hexagonal Li₃N in P6/mmm, (0001) biaxial strain, ε = -1.2%; DFT-LDA; direction-averaged hole mass m_h (harmonic mean) 1.333 m0
double perovskite Sr₂CaIrO₆; DFT-LDA (remark: not the ground state; doubtful: it includes the strain energy of another functional's geometry); formation energy -2.62 eV/atom
rhombohedral Cu₂MoCl₆ in R3̄, (0001) biaxial strain, ε = -1.5%; r2SCAN+D3(BJ); net magnetic moment μ 0.22 Bohr magnetons per atom
MnRu2PdCo2 in P4mm; SevenNet-l3i5 (machine-learned potential) (remark: not the ground state); incompressibility 138 GPa
YCr2AlO6 in R3; r²SCAN (remark: doubtful); direction-averaged hole mass m_h (harmonic mean) 5.445 m0
2H-VTe₂ in P6₃/mmc, lattice fixed to that of TaTe₂; rVV10; mean density of states in a window of roughly ±0.2 eV centred on E_F 0.412 states/eV per atom; spin polarization near E_F 8.11 %; highest spin moment of any atom 1.073 μ_B
trigonal Mg₂Al₂Se₅ in P3̄m1, [11̄00]–[0001] shear strain: +4.5%; HSE06+D3; CBM effective mass 0.20 m0
CrFe2Ni5 in I4/mmm, -1% biaxial strain in the (001) plane; optB86b-vdW (remark: doubtful); net magnetic moment μ 0.63 Bohr magnetons per atom